CsAlSe2(100) surface in C2/c, no. 15, 10.6 Å thick film / r²SCAN / calculated band gap: 2.83 eV
BaMgAgGe2 in I-4m2, (100) surface, 9.0 Å film / HISS+SOC / calculated band gap: 0.00 eV
LaPtAuSi2 in P4/nmm, no. 129 / HISS+SOC / calculated band gap: 0.00 eV
V3CrSe8 in R-3m, no. 166 / rVV10 / calculated band gap: 0.00 eV
Co4Ga3Al(110) surface in P4/mmm, no. 123, 10.0 Å thick film / HISS / calculated band gap: 0.00 eV
Ti5Ge in Cmmm, no. 65 / HSE / calculated band gap: 0.00 eV
BeCd3S2Te2 in R3m, (11-20) surface, 6.3 Å film / HSE / calculated band gap: 2.48 eV
In4Al2P2Sb3As in Pm, no. 6 / TPSSh / calculated band gap: 0.76 eV
Pd4Cu3Ga2, (10-10) film, about 7 Å thick (on the ordered crystal's own axes), with Ag for the outermost Cu / mTASK / calculated band gap: 0.00 eV
HfTaGaC in P-3m1, no. 164 / GGA-PBEsol / calculated band gap: 0.00 eV
Cs2SnCl4Br2 in I4/mmm, (100) surface, 7.5 Å film / DFT-LDA / calculated band gap: 2.33 eV
Ru2CoCuAl2(110) surface in P4/mmm, no. 123, 4.1 Å thick film / PBEsol+DMFT / calculated band gap: 0.00 eV
Ba6Sr2Pd(111) surface in Fm-3m, no. 225, 14.4 Å thick film / GGA-PBEsol / calculated band gap: 0.00 eV
CaCo4Sn6 in I-42m, no. 121 / BLYP / calculated band gap: 0.00 eV
Hf4AlP in P4/mcc, no. 124 / HSE / calculated band gap: 0.00 eV
SrPb2Te3(11-20) surface in P-3m1, no. 164, 11.5 Å thick film / HISS / calculated band gap: 1.47 eV
SrCo2PAs(100) surface in I4mm, no. 107, 3.8 Å thick film / HSE / calculated band gap: 0.00 eV
ZrAuGa(11-20) surface in P-6m2, no. 187, 6.5 Å thick film / HISS / calculated band gap: 0.00 eV
orthorhombic copper germanide / vdW-DF3-opt1 / calculated band gap: 0.00 eV
HfPtAl in P-62m / rev-vdW-DF2 / calculated band gap: 0.00 eV
Li3YAs2, thin (10-10)-oriented layer, thickness t ≈ 11 Å (ordered-cell indices), Na substitution at the outermost Li sites / HSE / calculated band gap: 0.60 eV
HgZn2S3 in P21, (110) surface, 3.8 Å film / HSE / calculated band gap: 3.28 eV
Li2AgAsSe4 in I-42m, no. 121 / WC / calculated band gap: 0.70 eV
MoNiAu2(110) surface in P4mm, no. 99, 5.8 Å thick film / HSE / calculated band gap: 0.00 eV